compound	space group	method	result
tetragonal Zn2InSn2	I4/mmm	r2SCAN	density 6.823 g/cm³; mean distance to the nearest neighbour 2.867 Å; lattice constant a 3.746 Å; lattice constant c 16.76 Å; mean distance from the Sn site to its 4 nearest neighbours 2.845 Å
monoclinic NiTaF6	C2/m	r2SCAN+rVV10	density 5.493 g/cm³; mean distance to the nearest neighbour 1.930 Å; lattice constant a 8.124 Å; lattice constant b 5.626 Å; lattice constant c 5.076 Å; β of the conventional cell 112.9 °
GaB7N8	Imm2	r2SCAN+D3(BJ)	density 2.746 g/cm³; mean distance to the nearest neighbour 1.477 Å; lattice constant a 2.578 Å; lattice constant b 26.57 Å; lattice constant c 4.546 Å; mean distance from the Ga site to its 3 nearest neighbours 1.648 Å
tetragonal Hf2Ir3CuSi4	P-4m2	r2SCAN	density 12.05 g/cm³; mean distance to the nearest neighbour 2.463 Å; lattice constant a 3.809 Å; lattice constant c 10.53 Å; mean distance from the Hf site to its 16 nearest neighbours 3.099 Å